DFT results

* AuCdCuZn (F-43m, No. 216): PET-OMat-S (machine-learned potential) ΔEf -0.08 eV atom⁻¹
* IMgNaTe (P3m1, No. 156): RPA@r²SCAN ΔEf -1.33 eV atom⁻¹
* Cu2Se2SiSrTe2 (C2, No. 5): r2SCAN ΔEf -0.67 eV atom⁻¹
* RuCo2NiSi8 (P4/mmm): mBEEF (remark: doubtful: it includes the strain energy of another functional's geometry) ΔEf -0.33 eV atom⁻¹
* Bi3O4Br (P4/mmm): r2SCAN ΔEf -1.31 eV atom⁻¹
* F5InK2 (P4/mmm, No. 123): SG4 ΔEf -2.58 eV atom⁻¹
* ClGaH (I4/mmm, No. 139): PBEsol ΔEf -0.42 eV atom⁻¹
* As2BaPd2Sr (P-3m1, No. 164): MACE-MPA-0 (machine-learned potential) ΔEf -0.96 eV atom⁻¹
* CdHg2Te4Zn (P3m1, No. 156): PET-OMat-S+D3(BJ) (machine-learned potential) ΔEf -0.21 eV atom⁻¹
* Mg5ZnTe3Se3 (R3): LDA ΔEf -0.91 eV atom⁻¹
* AgZn2GaS4 (I-42m): r²SCAN+D4 ΔEf -0.86 eV atom⁻¹
* Cd5Sr (P6/mmm, No. 191): optB86b-vdW ΔEf -0.21 eV atom⁻¹
* CaCo2SiSn (I4mm): LDA (remark: doubtful: it includes the strain energy of another functional's geometry) ΔEf -0.50 eV atom⁻¹
* Ag2CSc2 (R-3m, No. 166): PBEsol ΔEf -0.32 eV atom⁻¹
* GeNi5 (Cmmm, No. 65): r2SCAN ΔEf -0.13 eV atom⁻¹
* H3LiO2 (C2/m, No. 12): PBEsol+D3 ΔEf -1.49 eV atom⁻¹ [measured: formation enthalpy = -188.77 kcal/mol (single crystal, 298 K)]
* Ag2BaSSe3Si (Cm, No. 8): r2SCAN ΔEf -0.96 eV atom⁻¹
* Au2LaPt (I4/mmm, No. 139): HSE06 ΔEf -0.73 eV atom⁻¹
* Pb3S2Se3Sn2 (R3m, No. 160): rev-vdW-DF2 ΔEf -0.57 eV atom⁻¹
* AgRhSnS4 (Imma): PET-OMAD-S (machine-learned potential) ΔEf -0.48 eV atom⁻¹
* OSr3Te2 (P-3m1, No. 164): r2SCAN ΔEf -2.11 eV atom⁻¹
* GeSiV (I4mm, No. 107): PET-OMAD-S (machine-learned potential) ΔEf -0.35 eV atom⁻¹
* FHK (C2/m, No. 12): SCAN+rVV10 ΔEf -1.94 eV atom⁻¹
* Cd2Mg3S3Se2 (Imm2, No. 44): r2SCAN ΔEf -1.27 eV atom⁻¹
* AsHfMgP (P2/m, No. 10): r²SCAN+SOC ΔEf -0.99 eV atom⁻¹
* rock-salt scandium monoselenide: MS-PBEl ΔEf -1.58 eV atom⁻¹
* Cd2Hg2SSeTe2 (Amm2, No. 38): SCAN (remark: doubtful: it includes the strain energy of another functional's geometry) ΔEf -0.36 eV atom⁻¹
* HfN3W2 (R32, No. 155): HSE06 (remark: doubtful: it includes the strain energy of another functional's geometry) ΔEf -0.67 eV atom⁻¹
* BeCd2S4Zn (R3m, No. 160): PET-OMAD-S+D3(BJ) (machine-learned potential) ΔEf -0.75 eV atom⁻¹
* I4NaRb2Tl (P2/m, No. 10): LDA ΔEf -1.45 eV atom⁻¹
* Nb6MoSn (Pm-3): r²SCAN+SOC ΔEf -0.14 eV atom⁻¹
* AuIn2Pd (P4/mmm, No. 123): r²SCAN+rVV10 (remark: doubtful: it includes the strain energy of another functional's geometry) ΔEf -0.34 eV atom⁻¹